r2SCAN+rVV10 gives a hydroxyl-terminated MgO(111) slab with 13.1 bridging OH per nm², modified by substituting F for 1.1 OH per nm² (0.92 nm² supercell) (remark: from a provisional projection) a mean F-Mg ICOHP (added F bonded to 3 Mg) of -1.26 eV and a mean F-Mg bond order ICOBI (added F bonded to 3 Mg) of 0.10.